MoSi₂N₄/MoSi₂N₄ bilayer at 0° twist in AbBcBbA BcCaCcB registry, stacking read from the bottom up, capitals denote anions, perpendicular displacement field D/ε0, positive from bottom to top, ions clamped by LDA (remark: not checked against measurements) => frozen-ion polarizability normal to the layers per area divided by the vacuum permittivity ε_0 (slope of potential jump vs. field) 15.50 Å
an antiparallel bilayer of PtS2 in AbC AcB stacking, sites lettered from the bottom, anions in capitals, in an applied vertical field D/ε0, positive upward, atoms held fixed by rev-vdW-DF2 (remark: not checked against measurements) => frozen-ion polarizability normal to the layers per area divided by the vacuum permittivity ε_0 (slope of potential jump vs. field) 9.27 Å
AbA-BaB-stacked antiparallel bilayer with MoSe₂ on top of WSe₂, bottom-to-top site notation, anions capitalized, strained to a shared in-plane lattice, under an external field D/ε0 along the layer normal, positive from bottom to top, ions frozen by HSE06 on r²SCAN+rVV10 geometries (remark: not checked against measurements) => frozen-ion polarizability normal to the layers per area divided by the vacuum permittivity ε_0 (slope of potential jump vs. field) 11.02 Å
3-layer stack of InSe in AbbA CaaC AbbA stacking, stacking read from the bottom up, capitals denote anions, perpendicular displacement field D/ε0, positive from bottom to top, ions clamped by LDA (remark: not checked against measurements) => frozen-ion polarizability normal to the layers per area divided by the vacuum permittivity ε_0 (slope of potential jump vs. field) 21.90 Å
an α-In2Se3-type monolayer of In2S3 in its polar form, the polar form is taken with its fourfold metal below and sixfold above, in an applied vertical field D/ε0, positive upward, atoms held fixed by r²SCAN+rVV10 (remark: not checked against measurements) => frozen-ion polarizability normal to the layers per area divided by the vacuum permittivity ε_0 (slope of potential jump vs. field) 7.68 Å
4-layer stack of BN in Ab Bc Ab Bc stacking, stacking read from the bottom up, capitals denote anions, perpendicular displacement field D/ε0, positive from bottom to top, ions clamped by LDA (remark: not checked against measurements) => frozen-ion polarizability normal to the layers per area divided by the vacuum permittivity ε_0 (slope of potential jump vs. field) 8.34 Å